Calculated properties

Q: What does DD-RSH-CAM give for a substitutional Gd impurity at the Si site (Gd_Si) in alpha-quartz SiO₂ [P3₂21, No. 154] (remark: the carriers may be the host's own; a charge may not be stable; the host's gap may be too wide; this method missed its lab check; 4f levels left out)?
A: The (3+/+) transition level above the valence band is 2.52 eV and the (3+/+) transition level below the conduction band is 8.40 eV.

Task: estimate the HSE06 (relaxed in HSE06) result for low-density amorphous InGaZnO₄ (mass density 5.24 g/cm³) containing an F_i defect (site occupied as fluoride at defect charge -1, In cations 2.20, 2.30 and 2.60 Å from F, electron chemical potential at the CBM, ½F₂ reference state) (remark: a learned potential made the glass; not checked against measurements; one site in one model).
Answer: charged-state formation energy (q = -1) -3.30 eV

Task: estimate the rev-vdW-DF2 result for the reaction cyclo[C(CC)CCHCHCHCH]* → cyclo[C(CC)CCCHCHCH]* + H* on Ru(10-15).
Answer: C–H distance in the transition state, breaking bond 1.60 angstrom, ν‡ (magnitude of the imaginary frequency, fixed slab) 844 1/cm, Q_ads^TS (Bader, net) -1.49 e and ΔZPE‡ (forward) -0.17 eV

Task: estimate the r2SCAN+rVV10 on rescaled rev-vdW-DF2 geometries result for interstitial B in the subsurface of Co/Si-terminated CoSi(100) (1.3 B/nm², most stable site at depth ≤ 2.15 Å) (remark: the same calculation in rev-vdW-DF2 missed its lab check on pure metals; the slab may have a lower magnetic state; the clean slab may be magnetic; a host atom moved far off its site; metastable, as a structure with a displaced host atom lies lower).
Answer: E_abs(B) vs. BH₃(g) − 3/2 H₂(g) (exothermic if < 0) 0.68 eV

Q: What does r2SCAN+rVV10//rev-vdW-DF2 give for the Si-terminated MoSi₂(101̄1) slab (hexagonal bulk structure) with MoI₄ adsorbed (remark: the same calculation in rev-vdW-DF2 missed its lab check on binding energies; the surface itself rearranges)?
A: The harmonic Gibbs free energy of adsorption at 10 Pa and 200 °C is -2.11 eV, the harmonic Gibbs free energy of adsorption at 10 Pa and 300 °C is -1.81 eV and the harmonic Gibbs free energy of adsorption at 10 Pa and 400 °C is -1.50 eV.

Task: estimate the rev-vdW-DF2 result for the reaction MoCp2Cl2* + AlH2* → MoCp2Cl* + AlH2Cl* on Mo(110) (remark: this method puts whole depositions too far uphill).
Answer: energy change of the surface reaction, each species adsorbed on its own -3.07 eV

Task: estimate the harmonic transition-state theory on RPBE//rev-vdW-DF2 result for SiFCH₃* dissociation into CH₃* and SiF* on Ir(111).
Answer: base-10 logarithm of the forward reaction rate constant in s⁻¹ at 200 °C 6.0, base-10 logarithm of the forward reaction rate constant in s⁻¹ at 300 °C 7.1, base-10 logarithm of the forward reaction rate constant in s⁻¹ at 400 °C 7.8 and common logarithm of the rate constant of the back reaction in s⁻¹ per site, at 300 °C and unit coverages 6.9

Task: estimate the transition-state theory on HSE06-D3(BJ)//r2SCAN+rVV10 result for the reaction MoOF5* + H2 → MoHOF4* + HF on amorphous HfO₂ (6.7 OH/nm²) after dissociative adsorption of MoF₆ to MoF₅* and F* (one surface O transferred to Mo in the relaxed product) (1.19 nm² supercell, gas pressure 10 Pa) (remark: not checked against measurements; one patch of a glass that a learned potential made; the precursor's own reaction is doubtful; with estimated vibrations).
Answer: Arrhenius activation energy for desorption of the gaseous product at 250 °C 0.47 eV and base-10 logarithm of the product desorption rate constant in s⁻¹ at 250 °C 11.3

Task: estimate the r2SCAN ΔSCF on r2SCAN+rVV10 geometries result for an O atom (in C2H4O2; bonded to H and C) of reacted acetic acid (inserted into a surface Si-Si bond) on Si(100)-(2×1), with one F on each dimer atom (coverage 0.85 per nm²) (remark: not checked against measurements; other products may be lower).
Answer: change in oxygen 1s binding energy from that of oxygen bonded to hydrogen and carbon in AcOH vapor -0.98 eV, initial-state part of the O 1s shift (relative to O bonded to H and C in gaseous AcOH) 1.18 eV and final-state (screening) part of the O 1s shift (relative to O bonded to H and C in gaseous AcOH) -2.16 eV

Q: What does PBEsol (partly with r2SCAN force constants) + T-matrix and Boltzmann transport give for phosphorus vacancies in zinc-blende InP (1×10²⁰ cm⁻³ of defects in the +1 charge state, neglecting phonon-carrier scattering) (remark: the same calculation in r2SCAN missed its lab check on dopants that give free carriers; the defect's scattering is probably a little low; a lower structure may have been missed; this charge state may not be the stable one; rough, as an atom is too loosely held to be harmonic)?
A: The κ_ph at 300 K for a 20 nm phonon-boundary scattering length is 3.03 W/mK, the κ_ph at 300 K for a 100 nm phonon-boundary scattering length is 5.02 W/mK and the κ_ph at 300 K for a 1000 nm phonon-boundary scattering length is 6.83 W/mK.